Simulation summary

a-Ga2O3, Ga atom (bonded to 4 O; 3.53 Å from the defect) at an O vacancy (charge +2; the missing O was bonded to 3 Ga; nearest metals Ga at 2.4 Å, Ga at 2.4 Å, Ga at 3.0 Å, Ga at 3.2 Å and Ga at 3.5 Å) by LAK on r²SCAN geometries (remark: such values missed their lab check; a learned potential made the glass; includes a lasting rearrangement of the glass) -> ⁷¹Ga C_Q 14.2 MHz
3-atom platinum nucleus on the clean TaC(100) surface, lowest-energy 3D or upright configuration by r²SCAN+rVV10 -> minimum intra-cluster Pt-Pt bond length 2.49 Å, minimum distance to surface C atoms 1.98 Å, Bader net charge on the supported cluster (positive = electron-deficient) -1.15 e, Hirshfeld net spin population N↑ − N↓ of the cluster 0.0 μ_B, E_adh (vs. isolated cluster at its as-adsorbed geometry, positive if bound) 9.08 eV
reaction in which OH⁻ cleaves the Hf–N bond of Hf(OH)3-NH2, a model fragment of an oxidised hafnium nitride surface, in an aqueous medium, 3 extra explicit H2O, [etchant] = 1 M, hydrolysis pathway by ωB97M-V/SMD//B3LYP-D4 (remark: this method missed its lab check; includes the metal's uptake of water; the metal may hold too few waters) -> ΔE_elec of the reactant complex vs. separated reactants -221.1 kJ/mol, ΔE‡ for Hf–N cleavage relative to separated reactants -180.5 kJ/mol, electronic energy of the product complex relative to the isolated reactants -206.8 kJ/mol
adsorbate-free W(110), C atom (in C8H13Pt; bonded to 3 C and Pt) of reacted Pt(MeCp)Me3 (split into C8H13Pt (on W) and CH3 (on W)), coverage 0.88 × 10¹⁴ cm⁻² by r²SCAN+rVV10 (remark: other products may be lower) -> min. C-C bond distance 1.46 Å, longest C–C bond length 1.50 Å, C–Pt bond length 2.31 Å, height above the topmost non-hydrogen atom of the adsorbate-free surface 2.9 Å
wurtzite-type AlN with scandium substituted on 12.5% of the cation sites, zero stress, one Al42Sc6N48 special quasirandom structure (SQS) by LDA (remark: the same calculation in r2SCAN+rVV10 missed its lab check) -> basal-plane high-frequency permittivity ε_∞,11, 3 ∥ c 4.80, ε_∞,∥ 5.04
corundum (Al2O3), Au interstitial defect (Au_i), μ_tot(q = +1) = 0 μB, μ_tot(q = 0) = 1 μB, q = 0 in a metastable atomic configuration by HISS (remark: one charge is never the lowest (negative U); it has rearranged away from the named sites; such values missed their lab check) -> Franck–Condon relaxation energy in charge state +1 after a vertical transition from charge state 0 2.32 eV, S_HR in charge state +1, from the geometry of charge state 0 60, effective phonon frequency ħΩ for charge state +1 in the +1/0 configuration coordinate diagram 34 meV, effective phonon frequency ħΩ for charge state 0 in the +1/0 configuration coordinate diagram 31 meV, full width at half maximum of the emission band at 0 K for hole capture at charge 0 0.68 eV
2H-S2W (P6_3/mmc, No. 194), Al interstitial defect (Al_i) by HSE06 (remark: a lower state may be missing; a further charge may be stable; this method missed its lab check) -> lowest value of q among the stable charge states 0.00 e
clean copper (111) surface, reaction RuCp2 → C10H9Ru* + H* (by C-H scission; RuCp2 = bis(cyclopentadienyl)ruthenium) at a full inhibitor layer of butanethiol (bound by BuSH → C4H9S* + ½ H2; 6.1 per nm²), surface cell area 1.48 nm², p = 10 Pa by transition-state theory on optB88-vdW//r²SCAN+rVV10 (remark: not checked against measurements; a surface atom is drawn up, over an unknown barrier; from a constrained structure, not a true saddle; with estimated vibrations) -> activation energy of the reaction from the adsorbed state, from the local Arrhenius slope at 250 °C 4.07 eV, decadic logarithm of the rate coefficient in s⁻¹ for reaction out of the adsorbed state at 250 °C -26.5, log10 of the reactive sticking probability at 250 °C -38.8
GaN, P replacing N complexed with the N vacancy (P_N–V_N), charge 0, spin 1/2, about Cs symmetry, nucleus: N with 4 Ga at 1.93 to 1.97 Å, 4.69 Å from the atom with the most spin by r²SCAN on HSE06 geometries -> ¹⁴N nuclear quadrupole coupling constant -0.15 MHz, net unpaired spin inside the atomic Voronoi polyhedron 0.081 electrons
WC (P-6m2), interstitial O, most stable site, O next to 3 W and 6 C, O taken from H2O with release of H2 by PBEsol on rescaled r²SCAN geometries (remark: not checked against measurements) -> solution energy without ZPE correction 4.73 eV, ΔE_sol (with r2SCAN ZPE correction) 4.57 eV
Mo(110) slab with a p(2×1) array of O adatoms in threefold-coordinated hollows (½ monolayer), Si atom (in Cl4Si2; bonded to 2 Cl and Si, and to O of the surface; one of 2 alike) of reacted Si2Cl6 (split into Cl4Si2 (on O) and 2 × Cl (on Mo)), coverage 0.89 × 10¹⁴ cm⁻² by RPBE ΔSCF on r²SCAN+rVV10 geometries (remark: its lab check passed, but had no case like this; other products may be lower) -> binding energy of the Si 2p3/2 photoemission line (zero at the Fermi level, calibrated using one measured line) 102.44 eV
the aqueous cleavage of the Zn-O bond of Zn(OH)(H2O)2-OZn(OH)(H2O)2 (a cluster model of an oxide of In, Ga, Zn or Sn, such as IGZO or ITO) by HF2⁻, 3 further explicit waters, etchant at 1 mol/L, an alternative to the lowest path found, a path on which the metal first binds the new group by ωB97M-V/SMD//B3LYP-D4 (remark: this method missed its lab check; the metal has fewer neighbors than in many solids, so may react far more easily than its film; the metal may hold too few waters; ωB97M-V's barriers on metals are below measured ones; forms with a further bridge, which can be much lower, were left out) -> ΔG‡(25 °C, largest rise from reactants or any earlier minimum) 52.0 kJ/mol